r²SCAN molecular dynamics predicts that the recoil ejection of F from the surface of TiN(100) with 3 F substituted for each N at 8.4 per nm², from the bare surface (7.522 eV F recoil perpendicular to and away from the surface, outermost site, 1 F–Ti surface bond, cell area 0.71 nm², 0 K, one run) (remark: the fragment may still share charge with the slab where its flight was stopped) has an instantaneous restoring force experienced by F at time 6.35 fs of 3.33 eV/Å, an instantaneous restoring force experienced by F at time 13.54 fs of 2.79 eV/Å, an instantaneous restoring force experienced by F at time 20.4 fs of 2.05 eV/Å, an instantaneous restoring force experienced by F at time 29.74 fs of 1.28 eV/Å, an instantaneous restoring force experienced by F at time 40.13 fs of 0.57 eV/Å and an instantaneous restoring force experienced by F at time 51.31 fs of 0.43 eV/Å.
LDA gives SnSSe/HfSe₂ heterobilayer (top/bottom) in AbC/AcB stacking, upper layer Se-Sn-S bottom to top (site order bottom to top, uppercase = anion, coherently strained layers) (remark: not checked against measurements) a vacuum-aligned VBM (upper-side vacuum) of -5.847 eV and an E_CBM − E_vac (top side) of -5.583 eV.
LAK on r²SCAN geometries predicts that a Ga atom (bonded to 4 O; 3.72 Å from the defect) at an O vacancy holding one H (charge -1; as H on metal; the missing O was bonded to 1 In and 2 Ga; nearest metals In at 1.8 Å, Ga at 1.8 Å, Ga at 2.4 Å, Ga at 3.2 Å and Ga at 3.3 Å) in amorphous oxide with a metal composition of In:Ga:Zn = 1:4:1 (remark: such values missed their lab check; a learned potential made the glass; metals trap two of the electrons, and in HSE06 such forms are almost never as stable as charge +1) has a ⁷¹Ga QCC (C_Q) of 18.0 MHz.
optB86b-vdW on r²SCAN geometries gives Si migration by the vacancy mechanism in V2N (space group P-31m) (on V's site, paired with a vacancy of V) (remark: the same calculation in r2SCAN missed its lab check) an Ea for diffusion at constant cv of 2.01 eV.
r2SCAN gives an O atom (bonded to 1 Ga and 2 Zn; to 2 Ga and 2 Zn without the defect; 3.09 Å from the defect) at interstitial H (charge -1; as a hydroxyl; nearest metals Zn at 2.4 Å, Zn at 2.4 Å, Zn at 2.5 Å, Zn at 2.6 Å and Ga at 2.7 Å) in amorphous oxide of Ga and Zn in the atomic ratio 1:1 (remark: such values missed their lab check; a learned potential made the glass; metals trap two of the electrons; includes a lasting rearrangement of the glass) a ¹⁷O NMR quadrupolar coupling parameter C_Q of -4.45 MHz and a quadrupole asymmetry parameter η of 0.85.
r²SCAN+rVV10 gives the reaction S-S + H2O → S-OH + H-S of one molecule with one S-S bond in non-crystalline GeS₂ (at one 2.06 Å bond picked for a low transition state, with the attacked S bonded to 1 S and 1 Ge, and the leaving S to 1 S and 1 Ge at an angle of 100° to the bond, at the transition state) (remark: a learned potential made the glass; other bonds change too; the highest of 2 saddles) a separation between the attacked S and the departing S of 3.66 Å, a S–O_mol distance at the attacked S of 2.01 Å, an interatomic distance between the reacting molecule's O and the migrating H of 1.06 Å and a r(leaving S···transferred H) of 1.86 Å.
r2SCAN gives vacancy-mediated migration of lanthanum in trinickel silicide (space group Pm3̄m, cubic) (on the Ni sublattice, in a pair with one Ni vacancy) (remark: this method missed its lab check; an upper bound) an Ea for diffusion at constant cv of 0.08 eV.
TASK predicts that P replacing In near the interface between pseudomorphic In₀.₅Ga₀.₅As and the InP(001) substrate (distance from interface 1 into InP = 6.8 Å, 4 bonds to P) (remark: one site in one model; one charge is only metastable; the same calculation in HSE06 missed its lab check) has a defect transition level (0/-1) above EV of In₀.₅Ga₀.₅As of 1.15 eV.
LC-ωPBE-D3(BJ)/SMD//B3LYP-D4 predicts that HF attack on a SiF₃-OSi(OH)₃ cluster representing SiO₂ with Si–O bond rupture in aqueous medium (with 1 more explicit water and 1 M etchant, adduct-forming associative path) (remark: this method missed its lab check; no saddle was found, so a constrained structure stands in for it) has a Gibbs free energy of TS3 (Si-O bond cleavage) relative to the separated reactants at 25 °C of 43.5 kJ/mol.
r²SCAN+rVV10 gives a surface In atom (bonded to 3 P, and to Cl of the adsorbate; 0.2 Å below the adsorbate-free surface's top heavy atom) beside reacted SiH2Cl2 (split into ClH2Si (on P) and Cl (on In)) on clean InP(110) surface (coverage 0.68 × 10¹⁴ cm⁻²) (remark: other products may be lower) an In-P bond length (min) of 2.52 Å, a distance from In to its farthest bonded P neighbor of 2.66 Å and a r(In_surf–Cl_ads) of 2.38 Å.
TASK gives an As vacancy–F complex in the interface region of Al₂O₃ on the Ga-terminated (001) surface of GaAs (GaAs side, 1.7 Å from interface 1, i.e. the upper (001) face of GaAs with cation termination meeting Al₂O₃) (remark: one site in one model; a metastable level in HSE06; includes a wider rearrangement of the stack; its depth differs with its charge; the same calculation in HSE06 missed its lab check) a defect transition level (0/-1) above EV of GaAs of 1.46 eV and a defect transition level (-1/-2) above EV of GaAs of 0.40 eV.
TASK on r²SCAN geometries predicts that Hg-substituted GaAs (F-43m, 3.12% Hg occupancy on the Ga site, 6.9×10²⁰ cm⁻³) (neutral dopants in a periodic supercell, undoped r2SCAN lattice parameters, without SOC) (remark: not checked against measurements) has a number of valence-band holes per acceptor of 1.
RPBE on rescaled r²SCAN geometries gives nitrogen interstitial migration in niobium trialuminide (space group I4/mmm, tetragonal) (remark: not checked against measurements) a classical energy barrier to three-dimensional migration (no ZPE) of 1.22 eV and an Em for 3D diffusion (incl. r2SCAN ZPE) of 1.20 eV.
rev-vdW-DF2 gives cyclo[C(CHCH₃)CHCHCHCH] on Ir(111) + 3.9 N/nm² (1.03 nm² surface supercell) a d_min(C–Ir), adsorbate C to surface Ir of 2.14 Å and a largest C-C bond length inside the adsorbate of 1.52 Å.
a mean-field microkinetic model on RPBE//rev-vdW-DF2 (worse than guessing on published processes) gives thermal ALD of MoSi2 on Si-terminated hexagonal MoSi2(10-11) from MoCl5, then Si2Cl6, then H2 (doses: 10 Pa for 2 s then 100 Pa for 10 s then 100 Pa for 10 s, with 5 s purges) (remark: this model missed its lab check; some by-products' volatility is assumed; saturation is unsure, as dense layers rebuild the surface; no growth of MoSi2; that may be false, as this functional puts deposition too far uphill) a net Mo gain per ALD cycle at a substrate temperature of 100 °C of -0.029 atoms/nm², a net Si gain per ALD cycle at a substrate temperature of 100 °C of -0.057 atoms/nm², a net Mo gain per ALD cycle at a substrate temperature of 200 °C of -0.027 atoms/nm² and a net Si gain per ALD cycle at a substrate temperature of 200 °C of -0.054 atoms/nm².
PBEsol predicts that W_5 cluster on the clean IrO₂(110) surface (unreacted adsorbed state) (remark: the same calculation in r2SCAN+rVV10 missed its lab check; rests on an intact structure that is metastable against reacting with the surface; the thin slab distorts) has a ΔE(upright or heaped − flat-lying) of -0.78 eV.